formula, symmetry, system, method, remark, result
Si3N4, -, "(0001) slab, approx. thickness 7 Å, P instead of the outermost N", LDA, -, mean NN distance 1.705 Å; thickness t measured between outermost atomic centres 8.073 Å; minimum distance d_min from a substitution site to any atom in the rest of the slab 2.249 Å
AlB2N3, #119, "(100) facet, 4.1 Å thick film", PBEsol, -, mean NN distance 1.580 Å; extent of the slab's atomic coordinates along the surface normal 2.832 Å; shortest nearest-neighbor distance 1.511 Å
Ga2O3, -, "(100) slab, approx. thickness 12 Å, In instead of the outermost Ga", LDA, -, mean NN distance 1.863 Å; thickness t measured between outermost atomic centres 10.38 Å; minimum distance d_min from a substitution site to any atom in the rest of the slab 2.070 Å
L12 Pd3La, #221, "(111) facet, 7.3 Å thick film", PBE, -, mean NN distance 2.919 Å; extent of the slab's atomic coordinates along the surface normal 5.125 Å; shortest nearest-neighbor distance 2.900 Å
Ta3CN2, #38, "(010) facet, 4.6 Å thick film", PBE, -, mean NN distance 2.028 Å; extent of the slab's atomic coordinates along the surface normal 3.511 Å; shortest nearest-neighbor distance 2.004 Å
HfMoSi, Pnma, "(001) surface, 8.2 Å film", PBE, -, mean NN distance 2.582 Å; extent of the slab's atomic coordinates along the surface normal 6.516 Å; shortest nearest-neighbor distance 2.496 Å
ferroelectric orthorhombic ZrO2, -, "(100) facet, 10.5 Å thick film", PBEsol, "doubtful: the cells may differ in a second way, such as a distortion that only some of them made, so their differences needn't come from the stated change", mean NN distance 2.022 Å; shortest nearest-neighbor distance 2.011 Å
Zn5S2Se2Te, #160, "(11-20) facet, 4.0 Å thick film", PBEsol, -, mean NN distance 2.324 Å; extent of the slab's atomic coordinates along the surface normal 2.946 Å; shortest nearest-neighbor distance 2.238 Å
c-BN, -, "(110) facet, 16.7 Å thick film", PBE, -, mean NN distance 1.545 Å; extent of the slab's atomic coordinates along the surface normal 15.38 Å; shortest nearest-neighbor distance 1.459 Å
Se2SiO6, #14, "(010) facet, 6.5 Å thick film", LDA, -, mean NN distance 1.753 Å; extent of the slab's atomic coordinates along the surface normal 4.565 Å; shortest nearest-neighbor distance 1.693 Å
alpha-cristobalite SiO2, -, "(001) facet, 8.8 Å thick film", PBEsol, -, mean NN distance 1.602 Å; extent of the slab's atomic coordinates along the surface normal 7.872 Å; shortest nearest-neighbor distance 1.529 Å
BiNbCl, #156, "freestanding sheet, 2-layer slab", rev-vdW-DF2, -, mean NN distance 2.708 Å; thickness t measured between outermost atomic centres 11.81 Å; average layer-to-layer distance 7.692 Å
WTiN2, P-3m1, "(10-10) surface, 9.9 Å film", PBE, -, mean NN distance 2.056 Å; extent of the slab's atomic coordinates along the surface normal 8.413 Å; shortest nearest-neighbor distance 1.961 Å
ordered In0.2Al0.8P, #160, "(11-20) facet, 5.9 Å thick film", PBEsol, -, mean NN distance 2.359 Å; extent of the slab's atomic coordinates along the surface normal 4.672 Å; shortest nearest-neighbor distance 2.319 Å
high-pressure cubic PdF2, -, "(001) facet, 5.3 Å thick film", PBEsol, "doubtful: the cells may differ in a second way, such as a distortion that only some of them made, so their differences needn't come from the stated change", mean NN distance 1.994 Å; extent of the slab's atomic coordinates along the surface normal 4.217 Å; shortest nearest-neighbor distance 1.991 Å
NiCoFe2, #47, "(110) facet, 6.1 Å thick film", PBEsol, -, mean NN distance 2.447 Å; extent of the slab's atomic coordinates along the surface normal 4.023 Å; shortest nearest-neighbor distance 2.443 Å
γ-CuCl, -, "(110) facet, 11.2 Å thick film", PBEsol, -, mean NN distance 2.249 Å; extent of the slab's atomic coordinates along the surface normal 9.913 Å; shortest nearest-neighbor distance 2.224 Å
EuGaAl2As, P3m1, "(11-20) surface, 8.5 Å film", PBEsol, -, mean NN distance 2.617 Å; extent of the slab's atomic coordinates along the surface normal 6.936 Å; shortest nearest-neighbor distance 2.490 Å
NiCu2Al, R-3m, "(11-20) surface, 3.9 Å film", PBEsol, -, mean NN distance 2.431 Å; extent of the slab's atomic coordinates along the surface normal 3.009 Å; shortest nearest-neighbor distance 2.205 Å
Li2NaKTe2, #51, "(110) facet, 7.0 Å thick film", PBEsol, -, mean NN distance 2.862 Å; extent of the slab's atomic coordinates along the surface normal 5.098 Å; shortest nearest-neighbor distance 2.621 Å
ordered Li3Sb0.5As0.5, #166, "(10-10) facet, 6.5 Å thick film", PBEsol, -, mean NN distance 2.520 Å; extent of the slab's atomic coordinates along the surface normal 5.974 Å; shortest nearest-neighbor distance 2.369 Å
PbSi5C6, #157, "(10-10) facet, 9.6 Å thick film", PBE, -, mean NN distance 1.868 Å; extent of the slab's atomic coordinates along the surface normal 8.626 Å; shortest nearest-neighbor distance 1.766 Å
Al2Ga2SbAs3, #160, "(11-20) facet, 6.2 Å thick film", PBE, -, mean NN distance 2.497 Å; extent of the slab's atomic coordinates along the surface normal 4.988 Å; shortest nearest-neighbor distance 2.447 Å
YSc2AlN4, C2/m, "(010) surface, 6.4 Å film", PBE, -, mean NN distance 2.007 Å; extent of the slab's atomic coordinates along the surface normal 5.174 Å; shortest nearest-neighbor distance 1.878 Å
AsI3, #162, "freestanding sheet, 3-layer slab", PBE+D3(BJ), -, mean NN distance 2.870 Å; thickness t measured between outermost atomic centres 17.04 Å; average layer-to-layer distance 6.837 Å
monoclinic NbAlO4, #12, "(001) facet, 18.7 Å thick film", PBE, -, mean NN distance 1.874 Å; extent of the slab's atomic coordinates along the surface normal 17.08 Å; shortest nearest-neighbor distance 1.796 Å
Al4CuRh, #97, "(100) facet, 9.0 Å thick film", PBE, -, mean NN distance 2.496 Å; extent of the slab's atomic coordinates along the surface normal 7.638 Å; shortest nearest-neighbor distance 2.455 Å
RhSi, #14, "(010) facet, 6.9 Å thick film", PBE, -, mean NN distance 2.382 Å; extent of the slab's atomic coordinates along the surface normal 5.217 Å; shortest nearest-neighbor distance 2.344 Å
ordered Mg0.5Hg0.5Se, #160, "(11-20) facet, 4.3 Å thick film", r2SCAN, -, mean NN distance 2.526 Å; extent of the slab's atomic coordinates along the surface normal 2.703 Å; shortest nearest-neighbor distance 2.498 Å
C54 TiSi2, Fddd, "(001) surface, 10.6 Å film", PBEsol, -, mean NN distance 2.513 Å; extent of the slab's atomic coordinates along the surface normal 8.524 Å; shortest nearest-neighbor distance 2.489 Å
ordered Si0.5Sn0.25Ge0.25, #123, "(110) facet, 13.6 Å thick film", PBE, -, mean NN distance 2.649 Å; extent of the slab's atomic coordinates along the surface normal 11.57 Å; shortest nearest-neighbor distance 2.535 Å
C14 Laves phase Ru2Zr, -, "(10-10) facet, 4.4 Å thick film", PBEsol, -, mean NN distance 2.584 Å; extent of the slab's atomic coordinates along the surface normal 3.092 Å; shortest nearest-neighbor distance 2.384 Å